First-principles data

platinum dibismuthide (PtBi2) (I4/mmm) by MACE-MPA-0 (machine-learned potential) → GH 8.54 GPa, VRH Young's modulus 24.02 GPa, elastic stiffness constant C11 79.60 GPa, elastic stiffness constant C12 56.65 GPa, elastic stiffness constant C13 26.40 GPa, elastic stiffness constant C33 42.66 GPa